transition-state theory on ωB97M-V//r2SCAN+rVV10 predicts that PH3 adsorbed on Ge(100)-2×1:H, with a single H on every dimer atom (in-plane cell area 1.28 nm²) (remark: not checked against measurements) has a log10 of the rate constant of molecular desorption in s⁻¹ (150 °C) of 12.0, a log10 of the rate constant of molecular desorption in s⁻¹ (250 °C) of 12.4, a log10 of the rate constant of molecular desorption in s⁻¹ (350 °C) of 12.7 and a log10 of the rate constant of molecular desorption in s⁻¹ (450 °C) of 12.9.

r2SCAN gives a C dangling bond (backed by three Si, a C adatom over a second-layer C) with added H near the interface of SiO2 on the polar faces of 4H-SiC (model 2) (0.4 Å into the amorphous SiO2 from interface 1, the Si face, (0001), of 4H-SiC against SiO2) (remark: one site in one model; a lower structure may be missing; the defect moves or rebonds away from this site; the same calculation in HSE06 missed its lab check) a transition level above valence band of 4H-SiC (+2/0) of 0.31 eV.

LDA predicts that wurtzite GaN with B on 4.17% of the cation sites ((0001) film at +1% biaxial strain, one quasi-random Ga46B2N48 cell) (remark: not checked against measurements) has a static permittivity perpendicular to c (at fixed strain) of 10.11 and a static permittivity along c (at fixed strain) of 10.88.

RPBE//rev-vdW-DF2 gives CH3I(ads) → CH3(ads) + I(ads) on the Cu(111) surface (remark: not checked against measurements) a reaction energy (each species adsorbed separately) of -0.73 eV.

ωB97M-V//ωB97X-D3(BJ) predicts that the unimolecular decomposition of the free SiF2I2 cation to F + SiFI2⁺ (remark: not checked against measurements) has a dissociation energy at 0 K of 4.17 eV.

ωB97X-D3(BJ) predicts that gaseous WF5(SMe)⁻ (doublet, anion of: pentafluoro(methanethiolato)tungsten) has a shortest W-F distance (center to ligand) of 1.902 Å, a longest W-F distance (center to ligand) of 1.941 Å, a W-S distance of 2.360 Å, a smallest F-W-F angle of 88 degrees, a largest F-W-F angle of 177 degrees and a smallest F-W-S angle of 91 degrees.

HSE06 on r2SCAN geometries predicts that an H atom (of a hydroxyl; nearest O at 0.986 and 1.79 Å; its O has Zn at 1.94 Å (which has 4 O), In at 2.14 Å (6 O), Zn at 2.14 Å (5 O)) at interstitial H (charge +1; as a hydroxyl; nearest metals In at 2.4 Å, Zn at 2.5 Å, Zn at 2.6 Å, In at 2.6 Å and Ga at 2.7 Å) in amorphous InGaZnO4 (remark: such values missed their lab check, which had only other elements; a learned potential made the glass) has a quadrupole coupling C_Q of ²H of 0.228 MHz and a field-gradient asymmetry η of 0.09.

PBE0-D3(BJ) gives the gas-phase reaction GaMe2(NEtMe) → GaHMe2 + MeN=CHMe (remark: not checked against measurements) a reaction enthalpy at 298 K of 129.1 kJ/mol and a reaction entropy at 298 K and 1 bar of 167 J/(mol K).